DFT results

* bare Ir(111), surface Ir atom (bonded to 9 Ir, and to N of the adsorbate; level with the adsorbate-free surface's top heavy atom) beside intact adsorbed pyrrole, coverage 0.98 per nm²: PBEsol ΔSCF on r²SCAN+rVV10 geometries (remark: its lab check passed, but had no case like this) Ir 4f7/2 BE (vs. EF, one-point calibration to experiment) 60.66 eV, Ir 4f7/2 chemical shift referenced to the substrate's own Ir 4f7/2 line -0.15 eV